First-principles data

## gas-phase dissociative electron attachment e⁻ + Ta(NEt)H3 → Ta(NEt)H2⁻ + H
PBE0-D3(BJ)//ωB97X-D3(BJ) results
remark: not checked against measurements; a ground state's spin is unsure
thermochemical threshold energy at 0 K: 2.50 eV

## reaction Pt(MeCp)(CH3)3* → Pt(MeCp)(CH2)(CH3)2* + H* on Si-terminated PtSi(011) (axes b < a < c)
r²SCAN+rVV10//rev-vdW-DF2 results
remark: this method puts whole depositions too far uphill
reaction energy (each species adsorbed separately): -2.28 eV

## a shorted capacitor of tetragonal (P4mm) PbTiO3 (001) between Pt(001) electrodes, 17 cation planes thick, ending in PbO, fcc Pt strained to fit the film, abrupt single-domain model, with Ca in place of all the outermost cations at its top interface, polarized away from the top interface
PBEsol on r²SCAN+rVV10 geometries results
remark: not checked against measurements
out-of-plane electric field in the film (negative if it opposes the polarization): -1.3 MV/cm

## organosilicate glass (SiCOH) with 25% of its bridges as Si-CH$_2$-Si (Si$_{32}$C$_{16}$O$_{48}$H$_{32}$ model), reaction Si-C + HCl → Si-Cl + H-C of one molecule with one Si-C bond, for one 1.87 Å Si–C bond selected for low transition-state energy, attacked Si coordinated by 2 O and 2 C, leaving C by 2 H and 2 Si, at 108°, 108° and 120° to the breaking bond
PBE0-D3(BJ) on r²SCAN+rVV10 geometries results
remark: the glass is a bond-switching model
calculated gap of the cell at Γ (before the molecule comes): 7.01 eV
calculated gap of the cell at Γ (with the molecule beside it, before it reacts): 7.07 eV
calculated gap of the cell at Γ (at the transition state): 5.37 eV
calculated gap of the cell at Γ (in the product): 7.12 eV

## W (space group Im$\bar{3}$m), one nitrogen atom captured by a single vacancy, equilibrium vacancies, 1 bar NH$_3$ + 1 bar H$_2$, compound formation excluded
r2SCAN results
remark: not checked against measurements
log10 of the solubility in N atoms per host atom (100 °C): -40.1
log10 of the solubility in N atoms per host atom (400 °C): -21.3
log10 of the solubility in N atoms per host atom (800 °C): -12.4

## the gas-phase dissociation SiOI → SiO + I
PBE0-D3(BJ)//ωB97X-D3(BJ) results
remark: not checked against measurements
bond dissociation energy at 0 K: 0.82 eV

## diamond cubic Si (space group Fd$\bar{3}$m), substitutional Ni impurity, global-minimum configuration found for each charge state
DD-r²SCAN results
remark: the spin is unsure
relaxation volume (charge -2, Fermi level at the valence band top): -6.2 Å³
relaxation volume (charge -2, Fermi level at the conduction band bottom): -0.8 Å³
slope of the formation energy with tensile biaxial strain in the (001) plane (charge -2, Fermi level at the valence band top, minimum over orientations): 11 meV/%
slope of the formation energy with tensile biaxial strain in the (001) plane (charge -2, Fermi level at the valence band top, maximum over orientations): 68 meV/%
slope of the formation energy with tensile strain under uniaxial stress along [110] (charge -2, Fermi level at the valence band top, minimum over orientations): -38 meV/%
slope of the formation energy with tensile strain under uniaxial stress along [110] (charge -2, Fermi level at the valence band top, maximum over orientations): 48 meV/%

## non-crystalline HfO$_2$ with 6.7 surface OH groups per square nanometer, dichlorobis(cyclopentadienyl)hafnium adsorbed on a full inhibitor layer of butanethiol (bound by BuSH + OH* → C4H9S* + H2O; 3.3 per nm²), lateral cell area: 1.19 nm²
transition-state theory on HSE06-D3(BJ)//r²SCAN+rVV10 results
remark: not checked against measurements; one patch of a glass that a learned potential made; with estimated vibrations
Arrhenius activation energy of molecular desorption (250 °C): 0.80 eV
log10 of the rate constant of molecular desorption in s⁻¹ (150 °C): 8.1
log10 of the rate constant of molecular desorption in s⁻¹ (250 °C): 9.9
log10 of the rate constant of molecular desorption in s⁻¹ (350 °C): 11.2

## overall reaction Mo(CH$_2$CHCH$_2$)$_4$(g) + 12 HCOOH(g) → Mo(s) + 24 CO(g) + 22 H$_2$(g)
RPBE//rev-vdW-DF2 results
remark: this method missed its lab check, putting depositions too far uphill
electronic reaction energy: 24.10 eV
reaction free energy with each gas at 1 bar (200 °C): -3.36 eV
reaction free energy with each gas at 1 bar (300 °C): -7.93 eV
reaction free energy with each gas at 1 bar (400 °C): -12.52 eV

## gaseous CF3OCF3⁻, doublet, in loosely held pieces, anion of: bis(trifluoromethyl) ether
ωB97X-D3(BJ) results
highest Hirshfeld spin population on one F atom: 0.10
lowest Hirshfeld spin population on one C atom: 0.01
highest Hirshfeld spin population on one C atom: 0.65
Hirshfeld spin population on the O atom: 0.07

## cleavage of the ZrCl$_2$–OH bond in gas-phase ZrCl$_2$(OH)
B2GP-PLYP-D3(BJ)//ωB97X-D3(BJ) results
remark: not checked against measurements
bond dissociation energy at 0 K: 5.72 eV

## amorphous indium gallium zinc oxide with an atomic ratio of In:Ga:Zn = 2:1:2, O atom (bonded to 2 In and 2 Zn; 3.53 Å from the defect) at an O vacancy (charge 0; the missing O was bonded to 3 In and 1 Ga; nearest metals Ga at 1.6 Å, In at 1.9 Å, In at 2.4 Å, In at 2.4 Å and Ga at 3.5 Å)
r2SCAN results
remark: such values missed their lab check; a learned potential made the glass
quadrupole coupling C_Q of ¹⁷O: 2.19 MHz
field-gradient asymmetry η: 0.74

## an extra Ca atom in amorphous Si3N4, mean over cells' lowest sites
r2SCAN results
remark: not checked against measurements; a learned potential made the glass; the guest binds to a flaw of the glass in some cells; a charge between them is left out, as it didn't stay on the guest
transition level above valence band (+2/0): 1.39 eV

## GeCl$_4$ adsorbed on the α-quartz SiO$_2$ (0001) surface (9.7 geminal silanols nm⁻²), 0.70 intact molecules per nm²
rev-vdW-DF2//r²SCAN+rVV10 results
remark: the same calculation in r2SCAN+rVV10 missed its lab check
adsorption energy (negative if bound): -0.33 eV

## Ta on Mo's site beside O on S's site in free-standing monolayer 2H-MoS2
r²SCAN+rVV10 results
remark: a lower bound, as the guest's own compounds aren't counted; not checked against measurements
formation energy when neutral (Mo-rich, with Ta from bcc Ta and O from O2 gas): -3.45 eV
formation energy when neutral (S-rich, with Ta from bcc Ta and O from O2 gas): -4.84 eV

## a-InGaZnO$_4$ (low density, 5.24 g/cc), O atom (of a hydroxyl; neighbours Zn at 2.03 Å (which has 4 O), Zn at 2.11 Å (4 O), Zn at 2.12 Å (4 O); H at 0.971 Å; 0.97 Å from the defect) at interstitial H (charge +1; as a hydroxyl; nearest metals Zn at 2.5 Å, Zn at 2.6 Å, Zn at 2.6 Å, In at 2.7 Å and In at 3.2 Å)
r²SCAN ΔSCF results
remark: a learned potential made the glass; includes a lasting rearrangement of the glass; without the cell's charged background, about 0.2 eV higher per unit of positive charge
core-level O 1s binding-energy shift (relative to its element's mean in the defect-free film): 1.40 eV